Computed values

We ran transition-state theory on rev-vdW-DF2//r²SCAN+rVV10 on the reaction PH3(g) + H* → PH2* + H2(g) (exchange with a surface group; the two bonds swap partners) at a surface Si atom on H-covered Si(001)-2×1, strained by −1.5% in its plane (surface cell area 2.29 nm²) (remark: not checked against measurements) and found that its log rate (base 10, s⁻¹ per free site) with the gas at 1 Torr as the initial state, at 400 °C is -10.9, its log rate (base 10, s⁻¹ per free site) with the gas at 1 Torr as the initial state, at 600 °C is -7.7, its log rate (base 10, s⁻¹ per free site) with the gas at 1 Torr as the initial state, at 800 °C is -5.6 and its log rate (base 10, s⁻¹ per free site) with the gas at 1 Torr as the initial state, at 1000 °C is -4.2.